Simulation summary

Q: What does DFT (LDA) give for Zr2Hf4SeS (space group #38) (remark: doubtful: it includes the strain energy of another functional's geometry)?
A: The E_f is -0.80 eV/atom.